Computed values

When ordered PbSn0.5Si0.5P2 (space group I-4) is calculated with sX-LDA, the computed band gap is 0.17 eV.
When Ca2NiCd3Ga4 (space group P-4m2) (on the lattice of Ca2NiAu3Ga4) is calculated with rVV10, the computed band gap is 0.00 eV.
We ran AM05 on Zr6AgSn (space group Pm-3) and found that its computed band gap is 0.00 eV.
We ran HSE06 hybrid DFT on MoZn (space group I4/mmm) (-1% biaxial strain in the (100) plane) and found that its computed band gap is 0.00 eV.